Compound  Symmetry  Case  Method  Remark  Highest-frequency Γ mode without LO–TO splitting [cm⁻¹]
Pb7S2SeTe4  R3m  -  SevenNet-l3i5 (machine-learned potential)  without LO-TO splitting  191
tetragonal Ni1 Pd1 Zr4  I422  -  HSE12  without LO-TO splitting  220
WPd4  I4/m  -  GGA-PBEsol  without LO-TO splitting  226
InCuAl2O4  P-6m2  -2.25% uniaxial strain along [11-20], other dimensions held  r2SCAN meta-GGA  without LO-TO splitting  829
orthorhombic S2 Sc2 Te1  Immm  -  GGA-PBEsol  without LO-TO splitting  331
tetragonal Au6 Ga1 Pd1  I4/mmm  -  GGA-PBEsol  without LO-TO splitting  172
Ni6Ga2In  C2/m  -  PET-OMat-S (machine-learned potential)  without LO-TO splitting  251
CoMn2Ni6  C2/m  -  SevenNet-0 (machine-learned potential)  without LO-TO splitting  237
hexagonal S8 W3 Zr1  P-6m2  -  DFT-LDA  without LO-TO splitting  424
tetragonal Pt1 Ta8  I4/mmm  -  GGA-PBEsol  without LO-TO splitting  184
Pt2Pd3Ni3  Pmmm  -  GGA-PBEsol  without LO-TO splitting  251
tetragonal Al1 Co2 Pd2 Ti2 Zn1  P-4m2  -  GGA-PBEsol  without LO-TO splitting  361
orthorhombic Ga2 V1  Fddd  -  MACE-MPA-0 (machine-learned potential)  without LO-TO splitting  227
TiNbWRu3  P4mm  -  PET-MAD-S 1.6 (machine-learned potential)  without LO-TO splitting  283
cubic Ba2 O6 Sn1 Ti1  Fm-3m  -  GGA-PBEsol  without LO-TO splitting  753
orthorhombic Hf1 Mn2 O8 Te1  Cmmm  -  MACE-MPA-0 (machine-learned potential)  doubtful: it relaxed to a cell whose proportions differ from the given one's by over 8%; without LO-TO splitting  722
orthorhombic Co1 Mo3 Rh4  Cmm2  -  MACE-MPA-0 (machine-learned potential)  without LO-TO splitting  177
Rh8Cu  I4/mmm  -  GGA-PBEsol  without LO-TO splitting  229
tetragonal ordered ZnS0.2Te0.8  I-4  -  Stillinger-Weber (force field)  without LO-TO splitting  413
tetragonal Ag5 Au3  P4/mmm  -  EAM (force field)  without LO-TO splitting  166
tetragonal Hg2 Te3 Zn1  I4/mmm  -  HSE06 hybrid DFT  without LO-TO splitting  111
tetragonal Cu1 Ge2 Y1 Zn1  I4mm  -  PET-OMat-S (machine-learned potential)  without LO-TO splitting  251
Pb2CdS3  Amm2  -  SevenNet-0 (machine-learned potential)  without LO-TO splitting  257
tetragonal Ag1 Ge2 Zr1  P4/nmm  -  HSE03  without LO-TO splitting  223
Ba4SrO5  I4/m  -  GGA-PBEsol  without LO-TO splitting  301
monoclinic Al7 Mn2  C2/m  -  PET-OMat-S (machine-learned potential)  without LO-TO splitting  377
cubic Ag15 Cl3 P4 S16  I-43d  (110) plane strained biaxially by +3%  GGA-PBEsol  without LO-TO splitting  527
cubic Bi1 O6 Pb1 Sb1 Sr1  F-43m  -  PET-MAD-S 1.6 (machine-learned potential)  without LO-TO splitting  746
tetragonal Br1 Ca2 I1 O4 Y2  P4mm  -  SevenNet-0 (machine-learned potential)  without LO-TO splitting  503
NaSrTiNbO6  F-43m  -  MACE-MPA-0 (machine-learned potential)  without LO-TO splitting  864
Co2TiSi2  I4/mmm  -  PET-OMat-S (machine-learned potential)  without LO-TO splitting  528
monoclinic Co7 Ga3  C2/m  -  MACE-MPA-0 (machine-learned potential)  without LO-TO splitting  254